We ran PBEsol ΔSCF on r2SCAN+rVV10 geometries on a surface Mo atom (bonded to O, H and 10 Mo, and to N of the adsorbate; 1.1 Å below the adsorbate-free surface's top heavy atom) beside the adsorbed product of the step N2H4 → NHNH2* + H* (N2H4 dissociates at a bond to H) on Mo(110)-(2×1) with 0.5 ML of O in threefold hollow sites (θ = 0.89 nm⁻²) (remark: the product may have lower forms) and found that its E<sub>B</sub>(Mo 3d5/2) (E<sub>F</sub> = 0, calibrated to one experimental line) is 228.18 eV and its Mo 3d5/2 BE shift from the substrate signal is 0.28 eV.